Experiment gives Ge3N4 (P31c) a = 8.196, c = 5.93 Å (α). According to PBEsol, alpha-trigermanium tetranitride has an a-axis lattice constant of 8.266 Å and a length of lattice vector c of 5.978 Å.
According to PBEsol, titanium at the manganese position (Ti$_{\mathrm{Mn}}$) in manganese diboride (P6/mmm) (1 in 8) has an a-axis lattice constant of 2.981 Å, a length of lattice vector c of 2.944 Å, a mean distance between the dopant and its 12 nearest neighbours of 2.284 Å and a per-atom volume change ΔV/V$_0$ of 1.602 %.
According to PBEsol, Sc3NTe3 (P-62m) has an a-axis lattice constant of 7.078 Å and a length of lattice vector c of 3.808 Å.
At the PBE level, aluminum at the tin position (Al$_{\mathrm{Sn}}$) in SnScSe$_2$I (I$\bar{4}$m2) (1 in 5) shows an a-axis lattice constant of 4.455 Å, a length of lattice vector c of 16.62 Å, a mean distance between the dopant and its 6 nearest neighbours of 2.780 Å and a per-atom volume change ΔV/V$_0$ of -3.633 %.
At the PBEsol level, Co$_2$NiSiGe (P3m1) shows an a-axis lattice constant of 3.788 Å, a length of lattice vector c of 4.840 Å, a density of 7.655 g/cm3, a mean NN distance of 2.325 Å and a separation of the closest pair of atoms of 2.194 Å.
At the PBE level, NiCoGeSi (Pmc2$_1$) shows an a-axis lattice constant of 3.272 Å, a cell parameter along the b axis of 5.901 Å, a length of lattice vector c of 5.287 Å, a density of 7.104 g/cm3, a mean NN distance of 2.309 Å and a separation of the closest pair of atoms of 2.293 Å.
In the lab, Hg2Th (P63/mmc) shows a = 4.822, c = 7.438 Å (CaIn2 type). At the r2SCAN level, Hg$_2$Th (P6$_3$/mmc) shows an a-axis lattice constant of 4.857 Å, a length of lattice vector c of 7.599 Å, a density of 13.55 g/cm3, a mean NN distance of 2.993 Å and a separation of the closest pair of atoms of 2.883 Å.
According to PBE, zinc silicon nitride (P3m1) has an a-axis lattice constant of 3.076 Å, a length of lattice vector c of 5.266 Å, a density of 4.675 g/cm3, a mean NN distance of 1.795 Å and a separation of the closest pair of atoms of 1.664 Å.